We ran r2SCAN+D3(BJ)-ATM on Se substituting for Sb (site 2 of 2) in Ga4As3Sb in Cm (1 in 6) and found that its substitution energy is -0.22 eV.
When a S substitutional on O (site 2 of 3) in BaO<sub>6</sub>Cl<sub>2</sub> in Fdd2 (1 in 24) is calculated with SevenNet-0 (machine-learned potential), the substitution energy is 1.94 eV.
We ran r²SCAN on Zn substituting for Si in NiSi in Pmmn (1 in 16) and found that its substitution energy is 0.19 eV.
When a Pd substitutional on Pt in MgPt<sub>2</sub>Zn<sub>2</sub>Ga<sub>2</sub> in R-3m (1 in 8) is calculated with optB88-vdW (remark: doubtful: it includes the strain energy of another functional's geometry), the substitution energy is 0.40 eV.
We ran HSE on a Cd substitutional on Ag in AuAgF<sub>6</sub> in P312 (1 in 6) and found that its substitution energy is -1.82 eV.
When a Ti substitutional on Mn (12-fold site) in Mn<sub>23</sub>C<sub>6</sub> in Fm-3m (1 in 23) is calculated with GGA-PBEsol (remark: doubtful), the substitution energy is -0.18 eV.
When a Zr substitutional on La (site 3 of 5) in ordered La<sub>3</sub>In<sub>0.75</sub>Ga<sub>0.25</sub> in P4/mmm (1 in 24) is calculated with r²SCAN, the substitution energy is 0.63 eV.
We ran mBEEF on Pb substituting for In in Ca5In in P4/mmm (1 in 4) (remark: doubtful: it includes the strain energy of another functional's geometry) and found that its substitution energy is -0.30 eV.
We ran TM on a Si substitutional on C in MgTi<sub>2</sub>C in R-3m (1 in 7) (remark: doubtful: it includes the strain energy of another functional's geometry) and found that its substitution energy is 2.72 eV.
We ran r²SCAN on a Zn substitutional on Mg in MgSc<sub>2</sub>SnO<sub>6</sub> in R3 (1 in 4) and found that its substitution energy is 2.93 eV.
We ran GGA-PBEsol on a Cl substitutional on C in YRu<sub>2</sub>Zn<sub>2</sub>C in P4/mmm (1 in 4) and found that its substitution energy is 0.65 eV.
We ran PET-OMat-S (machine-learned potential) on a P substitutional on Cu (site 2 of 2) in kesterite Cu<sub>2</sub>ZnGeTe<sub>4</sub> (1 in 8) and found that its substitution energy is 2.14 eV.
We ran r2SCAN+rVV10 on a Ti substitutional on Fe in Heusler FeCo<sub>2</sub>Ge (1 in 8) and found that its substitution energy is -0.91 eV.
We ran r²SCAN on Pd substituting for Si in A15 Mo3Si in Pm-3n (1 in 8) and found that its substitution energy is 1.46 eV.
We ran HSE on an Ag substitutional on vanadium in A15 V<sub>3</sub>Pd in Pm-3n (1 in 24) and found that its substitution energy is 1.14 eV.
When an Ag substitutional on Cu in RuIrCuAl in P4mm (1 in 8) is calculated with r²SCAN, the substitution energy is 1.17 eV.
When a Ge substitutional on Ga (site 3 of 4) in CdGa<sub>5</sub>Al<sub>5</sub>O<sub>16</sub> in Cm (1 in 5) is calculated with HSE (remark: doubtful: it includes the strain energy of another functional's geometry), the substitution energy is 2.89 eV.
We ran HSE on a Sn substitutional on Sb in In<sub>3</sub>P<sub>2</sub>Sb in P2<sub>1</sub> (1 in 4) (remark: doubtful) and found that its substitution energy is 1.01 eV.
We ran vdW-DF3-opt1 on an Y substitutional on Nb in NbIr in P4/mmm (1 in 16) (remark: doubtful: it includes the strain energy of another functional's geometry) and found that its substitution energy is 0.52 eV.
When In_{Au} in Au1 Hf2 N1 in P6_3/mmc, No. 194 (1 of 8 replaced) is calculated with PET-OMAD-S (machine-learned potential), the substitution energy is 0.35 eV.
We ran r²SCAN on Ag substituting for Ni (site 1 of 4) in NbNi9Si2 in P4/mmm (1 in 36) and found that its substitution energy is 2.39 eV.
When a Bi substitutional on Ge in Ti<sub>5</sub>Ge<sub>3</sub> in P-31m (1 in 18) is calculated with r²SCAN, the substitution energy is 1.95 eV.
When As substituting for Al in MoSi2-type Au2Al in I4/mmm (1 in 9) is calculated with GGA-PBEsol, the substitution energy is 1.71 eV.
We ran r2SCAN+SOC on a Ti substitutional on Au in AuIn<sub>2</sub> in Fm-3m (1 in 8) and found that its substitution energy is 1.72 eV.